Simulation summary

Formula & Case & Method & Remark & Result \\
\hline
bare (110)-oriented tungsten surface & surface W atom (bonded to 10 W, and to Al of the adsorbate; level with the adsorbate-free surface's top heavy atom) beside intact adsorbed AlMe2Cl, adsorbed at a surface density of 0.88 × 10¹⁴ per cm² & PBEsol ΔSCF on r2SCAN+rVV10 geometries & its lab check passed, but had no case like this; at best metastable, as a reacted form is lower & W 4f7/2 core-level binding energy (CLBE, Fermi-level reference, aligned to one measured peak) 31.06 eV; W 4f7/2 binding energy shift relative to the substrate peak -0.33 eV \\
($\bar{1}$11)-oriented monoclinic ZrO$_2$ after surface hydroxylation (4.5 × 10¹⁴ OH/cm² in bridging sites) & W atom (bonded to 6 F, and to 2 O of the surface) of intact adsorbed WF6, adsorbed at a surface density of 0.75 × 10¹⁴ per cm² & HSE06 ΔSCF on r2SCAN+rVV10 geometries & its lab check passed, but had no case like this; its calibration, in a metal, may not carry over; a bond of the surface opens; less sure, as electrons probably drifted into a level that the hole pulls down; functionals disagree widely; less sure for a transition metal in a compound & W 4f7/2 binding energy (referenced to the vacuum level of the adsorbate-free surface, calibrated to one measured line) 42.58 eV \\